Simulation summary

When a two-dimensional crystal of TaNbAgS$_4$ is calculated with r2SCAN+SOC (remark: doubtful), the work function is 5.92 eV.
We ran optB88-vdW on orthorhombic Pt$_3$Si(100) surface (13.8 Å slab) and found that its work function is 5.30 eV.